First-principles data

Q: What does r2SCAN give for rhombohedral Hf2PdZn16 (R3m)?
A: The plasma energy is 4.00 eV, the rms electron group velocity at E_F is 5.89 ×10⁵ m/s, the figure of merit ρ_0λ is 19.0 ×10⁻¹⁶ Ω m², the minimum plasma frequency is 3.97 eV, the maximum plasma energy ħω_p is 4.06 eV and the ρλ product along the best axis is 18.8 ×10⁻¹⁶ Ω m².

Q: What does r2SCAN give for tetragonal Sr2IrPdN (P4/mmm)?
A: The plasma energy is 4.33 eV, the rms electron group velocity at E_F is 7.19 ×10⁵ m/s, the figure of merit ρ_0λ is 20.2 ×10⁻¹⁶ Ω m², the minimum plasma frequency is 1.42 eV, the maximum plasma energy ħω_p is 7.22 eV and the ρλ product along the best axis is 7.59 ×10⁻¹⁶ Ω m².

Q: What does r2SCAN give for tetragonal Sr2MgPt4Ga3 (P-4m2)?
A: The plasma energy is 3.75 eV, the rms electron group velocity at E_F is 5.13 ×10⁵ m/s, the figure of merit ρ_0λ is 19.4 ×10⁻¹⁶ Ω m², the minimum plasma frequency is 3.70 eV, the maximum plasma energy ħω_p is 3.77 eV and the ρλ product along the best axis is 17.5 ×10⁻¹⁶ Ω m².

Q: What does r2SCAN give for hexagonal Zr6RhSn2 (P-62m)?
A: The plasma energy is 3.72 eV, the rms electron group velocity at E_F is 3.54 ×10⁵ m/s, the figure of merit ρ_0λ is 13.5 ×10⁻¹⁶ Ω m², the minimum plasma frequency is 2.26 eV, the maximum plasma energy ħω_p is 5.60 eV and the ρλ product along the best axis is 6.41 ×10⁻¹⁶ Ω m².

Task: estimate the r2SCAN result for NiTi2S4 (C2/m).
Answer: plasma energy 2.07 eV, rms electron group velocity at E_F 2.94 ×10⁵ m/s, figure of merit ρ_0λ 36.0 ×10⁻¹⁶ Ω m², minimum plasma frequency 1.92 eV, maximum plasma energy ħω_p 2.19 eV and ρλ product along the best axis 31.1 ×10⁻¹⁶ Ω m²

Q: What does r2SCAN give for monoclinic Li3Mn2NpSe6 (C2/m)?
A: The plasma energy is 1.14 eV, the rms electron group velocity at E_F is 1.59 ×10⁵ m/s, the figure of merit ρ_0λ is 65.8 ×10⁻¹⁶ Ω m², the minimum plasma frequency is 0.98 eV, the maximum plasma energy ħω_p is 1.33 eV and the ρλ product along the best axis is 51.2 ×10⁻¹⁶ Ω m².

Task: estimate the r2SCAN+U+rVV10 result for Tl2AgCuCl6 (I4/mmm).
Answer: plasma energy 1.89 eV, rms electron group velocity at E_F 4.63 ×10⁵ m/s, figure of merit ρ_0λ 65.6 ×10⁻¹⁶ Ω m², minimum plasma frequency 1.68 eV, maximum plasma energy ħω_p 1.99 eV and ρλ product along the best axis 59.7 ×10⁻¹⁶ Ω m²

Q: What does r2SCAN give for tetragonal Sc4HfIn5 (P4/mmm)?
A: The plasma energy is 3.56 eV, the rms electron group velocity at E_F is 4.51 ×10⁵ m/s, the figure of merit ρ_0λ is 19.1 ×10⁻¹⁶ Ω m², the minimum plasma frequency is 2.22 eV, the maximum plasma energy ħω_p is 4.07 eV and the ρλ product along the best axis is 14.9 ×10⁻¹⁶ Ω m².

Task: estimate the r2SCAN result for tetragonal SrAu4Sn6 (I-42m).
Answer: plasma energy 2.81 eV, rms electron group velocity at E_F 5.44 ×10⁵ m/s, figure of merit ρ_0λ 37.4 ×10⁻¹⁶ Ω m², minimum plasma frequency 2.26 eV, maximum plasma energy ħω_p 3.05 eV and ρλ product along the best axis 31.3 ×10⁻¹⁶ Ω m²

Task: estimate the r2SCAN result for orthorhombic WRh3 (Pmmn).
Answer: plasma energy 3.97 eV, rms electron group velocity at E_F 3.11 ×10⁵ m/s, figure of merit ρ_0λ 10.8 ×10⁻¹⁶ Ω m², minimum plasma frequency 3.76 eV, maximum plasma energy ħω_p 4.25 eV and ρλ product along the best axis 9.94 ×10⁻¹⁶ Ω m²

Q: What does r2SCAN give for ZrNi6Zn5 (P2/m)?
A: The plasma energy is 3.59 eV, the rms electron group velocity at E_F is 3.80 ×10⁵ m/s, the figure of merit ρ_0λ is 16.4 ×10⁻¹⁶ Ω m², the minimum plasma frequency is 2.50 eV, the maximum plasma energy ħω_p is 4.71 eV and the ρλ product along the best axis is 10.4 ×10⁻¹⁶ Ω m².

Q: What does r2SCAN give for hexagonal YbCuSb (P6_3/mmc)?
A: The plasma energy is 2.00 eV, the rms electron group velocity at E_F is 3.99 ×10⁵ m/s, the figure of merit ρ_0λ is 54.5 ×10⁻¹⁶ Ω m², the minimum plasma frequency is 1.00 eV, the maximum plasma energy ħω_p is 2.34 eV and the ρλ product along the best axis is 41.9 ×10⁻¹⁶ Ω m².

Task: estimate the r2SCAN result for orthorhombic SrMg5Ge3 (Cmcm).
Answer: plasma energy 0.58 eV, rms electron group velocity at E_F 2.87 ×10⁵ m/s, figure of merit ρ_0λ 451 ×10⁻¹⁶ Ω m², minimum plasma frequency 0.42 eV, maximum plasma energy ħω_p 0.71 eV and ρλ product along the best axis 309 ×10⁻¹⁶ Ω m²

Q: What does r2SCAN+rVV10 give for Ba2Sr3Bi3 (P63/mcm)?
A: The plasma energy is 0.82 eV, the rms electron group velocity at E_F is 2.78 ×10⁵ m/s, the figure of merit ρ_0λ is 211 ×10⁻¹⁶ Ω m², the minimum plasma frequency is 0.49 eV, the maximum plasma energy ħω_p is 1.24 eV and the ρλ product along the best axis is 98.1 ×10⁻¹⁶ Ω m².

Task: estimate the r2SCAN result for orthorhombic HfTaMo (Amm2).
Answer: plasma energy 3.69 eV, rms electron group velocity at E_F 3.28 ×10⁵ m/s, figure of merit ρ_0λ 13.2 ×10⁻¹⁶ Ω m², minimum plasma frequency 1.84 eV, maximum plasma energy ħω_p 4.34 eV and ρλ product along the best axis 9.67 ×10⁻¹⁶ Ω m²

Task: estimate the r2SCAN result for tetragonal ScV2Pd9 (P4/mmm).
Answer: plasma energy 3.28 eV, rms electron group velocity at E_F 3.71 ×10⁵ m/s, figure of merit ρ_0λ 18.4 ×10⁻¹⁶ Ω m², minimum plasma frequency 1.70 eV, maximum plasma energy ħω_p 3.83 eV and ρλ product along the best axis 13.6 ×10⁻¹⁶ Ω m²